1. Ti3IrRh2 (P4/mmm), V substituting for Ti (next to 8 Rh and 4 Ti), 1 in 12: PET-OMat-S (machine-learned potential) substitution energy 1.00 eV
2. In3Te4 (R-3m), Pb substituting for In (site 1 of 2), 1 in 12: DFT (LDA) (remark: doubtful: it includes the strain energy of another functional's geometry) substitution energy 0.18 eV